{"formula": "La4Sb3", "sg": "I4/mmm", "xc": "DFT-PBEsol", "crystal density [g cm⁻³]": 6.64, "electronic DOS g(EF) [per eV per atom]": 0.72}